1. Pb2Sn2S3Se (Pm): GGA-PBEsol enthalpy of formation -0.5 eV per atom
2. BaMgTe2 (Pnma): PBEsol+D3 (remark: doubtful: it includes the strain energy of another functional's geometry) enthalpy of formation -1.3 eV per atom
3. La2Zn3Al (Cm): GGA-PBEsol enthalpy of formation -0.4 eV per atom
4. MgSrO₂ (P3₁21): MACE-MPA-0 (machine-learned potential) enthalpy of formation -2.7 eV per atom
5. CuNdP₂ (I4̄m2): GGA-PBEsol enthalpy of formation -0.9 eV per atom
6. Al₆RhBa (P4/mmm): BLYP (remark: doubtful: it includes the strain energy of another functional's geometry) enthalpy of formation -0.5 eV per atom
7. GaPS₂Se₂ (C2): GGA-PBEsol enthalpy of formation -0.3 eV per atom
8. TiSi₄C₅ (Cm): HSE06 hybrid DFT enthalpy of formation 0.6 eV per atom
9. AlInCaS₄ (Cmcm): DFT-LDA (remark: doubtful: it includes the strain energy of another functional's geometry) enthalpy of formation -1.3 eV per atom
10. In₃Ir₃Zr₂HfMg₃ (Imm2): r2SCAN meta-GGA enthalpy of formation -0.6 eV per atom
11. Mo₃TaTi₂ (P3m1): DFT-LDA (remark: doubtful: it includes the strain energy of another functional's geometry) enthalpy of formation -0.1 eV per atom
12. WZr₂Ge₂Si₄ (C222): r2SCAN+SOC (remark: doubtful: it includes the strain energy of another functional's geometry) enthalpy of formation -0.3 eV per atom
13. PtS₆F₂ (C2/m): rVV10 enthalpy of formation -0.5 eV per atom
14. Ca₄SrBa₃Sb₄ (Amm2): r2SCAN meta-GGA enthalpy of formation -1.1 eV per atom
15. Ga₅P₂As₂Sb (Imm2): r2SCAN meta-GGA enthalpy of formation -0.4 eV per atom
16. Cd4S3Te (P-4m2): r2SCAN meta-GGA enthalpy of formation -0.7 eV per atom
17. Ti3Ir2PtAl3 (P-62m): r2SCAN meta-GGA enthalpy of formation -1.0 eV per atom
18. MoTi₃Ge₂ (P3̄m1): GGA-PBEsol enthalpy of formation -0.6 eV per atom
19. CuPdYMg (F4̄3m): DFT-LDA (remark: doubtful: it includes the strain energy of another functional's geometry) enthalpy of formation -0.5 eV per atom
20. ZrCa₆O₈ (Fm3̄m): GGA-PBEsol enthalpy of formation -3.1 eV per atom
21. ZrSc7Bi4 (I-42m): PET-OMat-S (machine-learned potential) enthalpy of formation -0.5 eV per atom
22. MoRe₂S₄Se₂ (P6̄m2): DFT-LDA (remark: doubtful: it includes the strain energy of another functional's geometry) enthalpy of formation -0.5 eV per atom
23. BaCs₂Cl₂Br₂ (I4/mmm): DFT-LDA (remark: doubtful: it includes the strain energy of another functional's geometry) enthalpy of formation -2.2 eV per atom
24. Mg₄RbP₃ (P4/mmm): r2SCAN meta-GGA enthalpy of formation -0.8 eV per atom
25. Ta₂GeP (Pc): MACE-MPA-0 (machine-learned potential) enthalpy of formation -0.5 eV per atom
26. In₂Cu₂NiPdZr₂ (P4̄m2): GGA-PBEsol enthalpy of formation -0.4 eV per atom
27. Lu2ScBiO6 (R3): GGA-PBEsol enthalpy of formation -3.0 eV per atom
28. Al₆As₅Sb (P4̄m2): DFT-LDA enthalpy of formation -0.4 eV per atom
29. W₃Ti₂V (P4/mmm): MACE-MPA-0 (machine-learned potential) enthalpy of formation 0.0 eV per atom
30. CuPd₂Mg₆ (P3̄m1): TM enthalpy of formation -0.3 eV per atom
31. LiH₂PO₃S (Cm): MACE-MPA-0 (machine-learned potential) enthalpy of formation -1.6 eV per atom
32. Sr₂GeO₄ (strontium orthogermanate) (I4/mmm): PBEsol+D3(BJ) (remark: doubtful: it includes the strain energy of another functional's geometry) enthalpy of formation -2.7 eV per atom